DFT results

formula & symmetry & functional & result \\
\hline
tetragonal GaRh$_{3}$Ca$_{2}$Si$_{4}$ & P-4m2 & r²SCAN & mean Bader effective charge Q$_{B}$ of Ca 1.40 e; mean Bader effective charge Q$_{B}$ of Rh -1.36 e; mean Bader effective charge Q$_{B}$ of Ga 0.13 e; mean Bader effective charge Q$_{B}$ of Si 0.28 e \\
tetragonal Co$_{4}$Ti$_{4}$Si$_{7}$ & I4/mmm & r²SCAN & mean Bader effective charge Q$_{B}$ of Ti 1.32 e; mean Bader effective charge Q$_{B}$ of Co -0.79 e; mean Bader effective charge Q$_{B}$ of Si -0.31 e \\